First-principles data

C$_{11}$H$_{20}$Cl$_{2}$GeN$_{2}$ (Cc)
functional: r²SCAN+rVV10
calculated smallest direct band-gap energy E$_{g}$,dir: 3.78 eV

C$_{9}$H$_{13}$N$_{3}$O (P$\bar{1}$)
functional: r²SCAN+rVV10
calculated smallest direct band-gap energy E$_{g}$,dir: 3.36 eV

Fe$_{3}$LaCa$_{2}$O$_{8}$ (Pmc2$_{1}$)
functional: r²SCAN+U
ratio of bulk modulus to shear modulus: 2.22
longitudinal sound velocity: 6.95 km/s
shear wave velocity: 3.69 km/s
Debye-averaged speed of sound: 4.12 km/s
θ$_{Debye}$: 531 K
theoretical minimum κ$_{L}$: 1.5 W m⁻¹ K⁻¹

FrGa3Cl8 (C2/m)
functional: r²SCAN+rVV10
b-axis hole mass m$_{h}$,b: 2.6 m₀
hole mass along the a-axis: 12 m₀

YBaF$_{5}$ (C2/c)
functional: HSE06
calculated electronic band gap: 8.5 eV

Y$_{3}$NCl$_{6}$ (P$\bar{1}$)
functional: HSE06
calculated electronic band gap: 5.0 eV

Ba3Ga3N5 (C2/c)
functional: r²SCAN
average QTAIM atomic volume of Ba: 25.2 Å³
average QTAIM atomic volume of Ga: 10.5 Å³
average QTAIM atomic volume of N: 16.9 Å³

γ-AlTi (P4/mmm)
functional: r²SCAN
L* value: 76
CIELAB a* (+ red, − green): 1
color parameter b*: 0.00
CIE 1976 a,b chroma: 1